Simulation summary

## TaN(001)/a-Al$_{2}$O$_{3}$/TaN(001) MIM structure with 4.8 added oxygen atoms per nm², O atom (bonded to 3 Al at 1.81 to 1.82 Å; 3.7 Å into the amorphous Al2O3 from the electrode's outer plane) in a stack
PBEsol ΔSCF on r2SCAN geometries results
remark: atoms' shifts narrowly missed their lab check; one small model of the interface; the stack has a lower, rebuilt form; the shift's zero is unsure by a few tenths of an eV
core-level O 1s binding-energy shift (relative to the mean line 3 to 5.5 Å from the metal in the amorphous Al2O3): 0.38 eV
initial-state part of the O 1s shift (relative to the mean line 3 to 5.5 Å from the metal in the amorphous Al2O3): 0.51 eV
final-state (screening) part of the O 1s shift (relative to the mean line 3 to 5.5 Å from the metal in the amorphous Al2O3): -0.13 eV

## amorphous indium-zinc oxide (5:1 In:Zn), random atom, defect-free
r2SCAN ΔSCF results
remark: not checked against measurements; a learned potential made the glass
core-level O 1s binding-energy shift (relative to its element's mean in the defect-free film, highest of 16 sites): 0.53 eV
scatter (1σ) of the core-level O 1s binding-energy shift (over 16 sites): 0.36 eV
core-level O 1s binding-energy shift (relative to its element's mean in the defect-free film, mean over the 6 sites where it's bonded to 3 In): -0.13 eV
core-level O 1s binding-energy shift (relative to its element's mean in the defect-free film, mean over the 4 sites where it's bonded to 3 In and 1 Zn): 0.07 eV
core-level O 1s binding-energy shift (relative to its element's mean in the defect-free film, mean over the 5 sites where it's bonded to 4 In): 0.36 eV
core-level Zn 2p binding-energy shift (relative to its element's mean in the defect-free film, mean over 4 sites): 0.01 eV

## indium gallium zinc oxide [P2/m], Sn substitutional on In next to a Ga vacancy, Ga and Zn ordered in rows, charge -2, on the In site with 6 O at 2.17 to 2.23 Å, atom: O with 1 Sn at 2.03 Å and 2 In at 2.13 Å, 2.0 Å from the defect
r2SCAN ΔSCF results
remark: such values missed their lab check
core-level O 1s binding-energy shift (relative to the same site in the perfect crystal): -1.07 eV
core-level O 1s binding-energy shift (relative to the mean over O's sites in the perfect crystal): -1.17 eV
initial-state part of the O 1s shift (relative to the same site in the perfect crystal): -1.06 eV
final-state (screening) part of the O 1s shift (relative to the same site in the perfect crystal): -0.01 eV

## amorphous In-Ga-Zn-O (In:Ga:Zn = 3:2:1), O atom (of a hydroxyl; neighbours Ga at 2.05 Å (which has 6 O), In at 2.26 Å (5 O), In at 2.54 Å (5 O); H at 0.984 Å; 0.98 Å from the defect) at interstitial H (charge +1; as a hydroxyl; nearest metals Ga at 2.4 Å, In at 2.6 Å, Zn at 2.6 Å, Ga at 2.8 Å and In at 3.1 Å)
r2SCAN ΔSCF results
remark: a learned potential made the glass; without the cell's charged background, about 0.2 eV higher per unit of positive charge
core-level O 1s binding-energy shift (relative to its element's mean in the defect-free film): 1.19 eV

## amorphous In-Ga-Zn-O (In:Ga:Zn = 3:1:2), O atom (neighbours Zn at 1.87 Å (which has 3 O), Ga at 1.87 Å (5 O), In at 2.08 Å (5 O); 2.66 Å from the defect) at an O vacancy holding one H (charge +1; as H on metal; the missing O was bonded to 3 In and 1 Zn; nearest metals Zn at 2.0 Å, In at 2.2 Å, In at 2.5 Å, In at 2.5 Å and In at 3.6 Å)
LAK ΔSCF on r2SCAN geometries results
remark: not checked against measurements; a learned potential made the glass; without the cell's charged background, about 0.2 eV higher per unit of positive charge
core-level O 1s binding-energy shift (relative to its element's mean in the defect-free film): 0.07 eV

## wurtzite zinc(II) oxide [P6$_{3}$mc], Cu substitutional on Zn next to an O vacancy, charge +1, atom: O with 1 Cu at 1.88 Å and 3 Zn at 1.93 to 1.98 Å, 1.9 Å from the defect
HSE06 ΔSCF on r2SCAN geometries results
remark: such values missed their lab check
core-level O 1s binding-energy shift (relative to the perfect crystal): 0.11 eV

## amorphous In-Ga-Zn-O (In:Ga:Zn = 2:1:2), O atom (neighbours Ga at 1.80 Å (which has 4 O), Zn at 2.04 Å (5 O), In at 2.07 Å (6 O); 2.8 Å from the defect) at interstitial H (charge -1; as H on metal; nearest metals Zn at 1.7 Å, In at 1.8 Å, In at 2.4 Å, In at 3.1 Å and Zn at 3.6 Å)
HSE06 ΔSCF on r2SCAN geometries results
remark: not checked against measurements; a learned potential made the glass; usually not the lowest form at this charge; without the cell's charged background, about 0.2 eV higher per unit of positive charge
core-level O 1s binding-energy shift (relative to its element's mean in the defect-free film): -0.88 eV

## amorphous In-Zn oxide (In:Zn = 1:1), O atom (of those within 4 Å) whose 1s level changes most at an O vacancy holding two H (charge 0)
HSE06 ΔSCF on r2SCAN geometries results
remark: not checked against measurements; a learned potential made the glass; some sites include a lasting rearrangement of the glass
core-level O 1s binding-energy shift (relative to its element's mean in the defect-free film, mean over 4 sites): 0.10 eV
core-level O 1s binding-energy shift (relative to its element's mean in the defect-free film, lowest of 4 sites): -0.16 eV
core-level O 1s binding-energy shift (relative to its element's mean in the defect-free film, highest of 4 sites): 0.44 eV
scatter (1σ) of the core-level O 1s binding-energy shift (over 4 sites): 0.25 eV

## bare RuAl(110) surface, O atom (in O3Ru; bonded to Ru, and to 2 Al and Ru of the surface) of reacted RuO4 (split into O2Ru (on Al and Ru) and 2 × O (on Al and Ru)), coverage 1.00 per nm²
r2SCAN ΔSCF on r2SCAN+rVV10 geometries results
remark: not checked against measurements; other products may be lower
core-level O 1s binding-energy shift (relative to O bonded to Ru in gaseous RuO4, after adding the adsorbate-free surface's work function): -4.69 eV
initial-state part of the O 1s shift (relative to O bonded to Ru in gaseous RuO4, after adding the adsorbate-free surface's work function): -1.92 eV
final-state (screening) part of the O 1s shift (relative to O bonded to Ru in gaseous RuO4, after adding the adsorbate-free surface's work function): -2.77 eV

## hydroxylated bixbyite Y2O3(111), with 3.1 bridging OH per nm², O atom (in ClMoO2; bonded to Mo, and to Y of the surface; one of 2 alike) of the adsorbed product of the step O-H* + MoO2Cl2 → O-MoO2Cl* + HCl, coverage 0.52 per nm²
PBEsol ΔSCF on r2SCAN+rVV10 geometries results
remark: not checked against measurements; the product may have lower forms; less sure, as electrons probably drifted into a level that the hole pulls down
core-level O 1s binding-energy shift (relative to O bonded to Mo in gaseous MoO2Cl2): -2.68 eV

## rutile stannic oxide, F substitutional on O next to a Sn vacancy, charge -3, atom: O with 2 Sn at 1.92 to 1.95 Å, 2.2 Å from the defect
r2SCAN ΔSCF results
remark: such values missed their lab check
core-level O 1s binding-energy shift (relative to the perfect crystal): -2.64 eV
initial-state part of the O 1s shift (relative to the perfect crystal): -2.70 eV
final-state (screening) part of the O 1s shift (relative to the perfect crystal): 0.06 eV

## Ru(0001) (clean surface), O atom (bonded to C, and to Ru of the surface) of intact adsorbed HCOOH, coverage 0.99 per nm²
r2SCAN ΔSCF on r2SCAN+rVV10 geometries results
remark: not checked against measurements; at best metastable, as a reacted form is lower
core-level O 1s binding-energy shift (relative to O bonded to C in gaseous HCOOH, after adding the adsorbate-free surface's work function): -1.46 eV
initial-state part of the O 1s shift (relative to O bonded to C in gaseous HCOOH, after adding the adsorbate-free surface's work function): 1.99 eV
final-state (screening) part of the O 1s shift (relative to O bonded to C in gaseous HCOOH, after adding the adsorbate-free surface's work function): -3.45 eV

## amorphous In-Ga-Zn-O (In:Ga:Zn = 1:3:2), O atom (neighbours Ga at 1.85 Å (which has 4 O), Ga at 1.93 Å (4 O), Ga at 2.05 Å (5 O)), defect-free, quenched sample 2
r2SCAN ΔSCF results
remark: not checked against measurements; a learned potential made the glass
core-level O 1s binding-energy shift (relative to its element's mean in the defect-free film): 0.42 eV

## amorphous In-Ga-Zn-O (In:Ga:Zn = 2:2:1), O atom (neighbours In at 2.08 Å (which has 6 O), In at 2.13 Å (5 O), In at 2.14 Å (6 O), In at 2.55 Å (6 O); 2.46 Å from the defect) at interstitial H (charge -1; as H on metal; nearest metals In at 1.9 Å, In at 2.0 Å, Ga at 2.8 Å, Ga at 3.0 Å and In at 3.3 Å)
LAK ΔSCF on r2SCAN geometries results
remark: not checked against measurements; a learned potential made the glass; usually not the lowest form at this charge; without the cell's charged background, about 0.2 eV higher per unit of positive charge
core-level O 1s binding-energy shift (relative to its element's mean in the defect-free film): -0.81 eV

## tetragonal strontium titanium oxide, Al substitutional on Ti, charge -1, atom: O with 1 Ti at 1.92 Å, 1 Al at 1.93 Å and 4 Sr at 2.69 to 2.77 Å, 1.9 Å from the defect
PBEsol ΔSCF on r2SCAN geometries results
remark: such values missed their lab check
core-level O 1s binding-energy shift (relative to the same site in the perfect crystal): -0.01 eV
core-level O 1s binding-energy shift (relative to the mean over O's sites in the perfect crystal): 0.00 eV

## anatase titania [I4$_{1}$/amd], H interstitial defect, charge +1, atom: O with 1 H at 0.98 Å and 3 Ti at 2.09 to 2.18 Å, 1.0 Å from the defect
r2SCAN ΔSCF results
remark: such values missed their lab check; r2SCAN's shift here is over 25% off that measured for like bonds
core-level O 1s binding-energy shift (relative to the perfect crystal): 1.84 eV
initial-state part of the O 1s shift (relative to the perfect crystal): 0.87 eV
final-state (screening) part of the O 1s shift (relative to the perfect crystal): 0.97 eV

## SiO$_{2}$/Si(111) interface, O atom (bonded to 2 Si at 1.59 to 1.60 Å with an angle of 141°; 5.9 Å into the amorphous SiO2 from the interface) in a stack
HSE06 ΔSCF results
remark: atoms' shifts narrowly missed their lab check; one small model of the interface
core-level O 1s binding-energy shift (relative to the mean line inside the amorphous SiO2): -0.15 eV

## amorphous gallium-zinc oxide (1:2 Ga:Zn), O atom (neighbours Ga at 1.84 Å (which has 4 O), Ga at 1.92 Å (4 O), Zn at 1.97 Å (4 O), Zn at 2.42 Å (5 O)), defect-free, quenched sample 1
LAK ΔSCF on r2SCAN geometries results
remark: not checked against measurements; a learned potential made the glass
core-level O 1s binding-energy shift (relative to its element's mean in the defect-free film): 0.35 eV

## (2×1)-reconstructed Si(100) surface with one Si–OH and one Si–H per dimer, all Si–OH on the same side of the row, O atom (in CH4O2S, which has no bond to the surface; bonded to S) of reacted MeSO3H (split into CH4O2S (with no bond to the surface) and O (on Si)), coverage 0.85 per nm²
r2SCAN ΔSCF on r2SCAN+rVV10 geometries results
remark: not checked against measurements; other products may be lower
core-level O 1s binding-energy shift (relative to O bonded to S in gaseous MeSO3H): -3.11 eV
initial-state part of the O 1s shift (relative to O bonded to S in gaseous MeSO3H): -1.19 eV
final-state (screening) part of the O 1s shift (relative to O bonded to S in gaseous MeSO3H): -1.92 eV

## Ir(111) (clean surface), O atom (bonded to C, and to Ir of the surface) of intact adsorbed acetone, coverage 0.98 per nm²
RPBE ΔSCF on r2SCAN+rVV10 geometries results
remark: not checked against measurements
core-level O 1s binding-energy shift (relative to O bonded to C in gaseous acetone, after adding the adsorbate-free surface's work function): -0.55 eV

## amorphous In-Ga-Zn-O (In:Ga:Zn = 1:1:2), O atom (neighbours Ga at 1.88 Å (which has 4 O), In at 2.09 Å (6 O), In at 2.16 Å (5 O); 2.43 Å from the defect) at interstitial H (charge -1; as H on metal; nearest metals Ga at 1.6 Å, Ga at 2.4 Å, In at 2.4 Å, Zn at 2.5 Å and Zn at 3.2 Å)
r2SCAN ΔSCF results
remark: not checked against measurements; a learned potential made the glass; usually not the lowest form at this charge; without the cell's charged background, about 0.2 eV higher per unit of positive charge
core-level O 1s binding-energy shift (relative to its element's mean in the defect-free film): -0.64 eV

## amorphous HfO$_{2}$ film on amorphous Al$_{2}$O$_{3}$, O atom (bonded to 1 Al at 1.80 Å and 2 Hf at 2.00 to 2.28 Å; 4.4 Å from the defect's centre; 1.4 Å into the amorphous HfO2 from the interface) at an O vacancy (charge +2; 1.0 Å into the amorphous Al2O3 from the interface) in a stack
r2SCAN ΔSCF on HSE06 geometries results
remark: atoms' shifts narrowly missed their lab check; one small model of the interface; includes a wider rearrangement of the stack
core-level O 1s binding-energy shift (relative to the same atom without the defect): 0.38 eV

## beta-Ga2O3 [C2/m], C on O's site next to a vacancy of O, charge 0, on the Ga site with 4 O at 1.84 to 1.87 Å, the O site with 3 Ga at 1.84 to 1.94 Å and the O site with 4 Ga at 1.87 to 2.07 Å, atom: O with 4 Ga at 1.82 to 2.23 Å, 2.7 Å from the defect
r2SCAN ΔSCF results
remark: such values missed their lab check
core-level O 1s binding-energy shift (relative to the same site in the perfect crystal): -0.83 eV
core-level O 1s binding-energy shift (relative to the mean over O's sites in the perfect crystal): -0.73 eV
initial-state part of the O 1s shift (relative to the same site in the perfect crystal): -0.78 eV
final-state (screening) part of the O 1s shift (relative to the same site in the perfect crystal): -0.05 eV

## a-SiO$_{2}$/a-InGaZnO$_{4}$ stack (model 2), O atom (bonded to 1 W at 1.74 Å and 1 Ga at 2.01 Å with an angle of 140°; bonded to the added W; 6.1 Å into the amorphous InGaZnO4 from the interface) at W on Ga's site with added H (charge +4; 5.9 Å into the amorphous InGaZnO4 from the interface) in a stack
r2SCAN ΔSCF on HSE06 geometries results
remark: atoms' shifts narrowly missed their lab check; one small model of the interface; includes a wider rearrangement of the stack
core-level O 1s binding-energy shift (relative to the mean line inside the amorphous InGaZnO4 without the defect): 1.27 eV